{"compound": "hydroxylated (-111) face of monoclinic-phase HfO2 bearing 2.3 terminal and 2.3 bridging OH groups per square nanometer", "system": "surface O atom (bonded to H and Hf, and to W of the adsorbate; accepting an H bond from O, donating an H bond to O; 0.2 Å above the adsorbate-free surface's top heavy atom) beside reacted W(NtBu)2(NMe2)2 (turned into C12H31N4OW (with OH from the slab, on Hf and O)), at a coverage of 0.57/nm²", "method": "PBEsol ΔSCF on r²SCAN+rVV10 geometries", "remark": "its lab check passed, but had no case like this; other products may be lower", "BE(O 1s) relative to E_vac of the surface prior to adsorption (single-line experimental calibration) [eV]": 535.97, "O 1s core-level shift with respect to the substrate line [eV]": 0.62}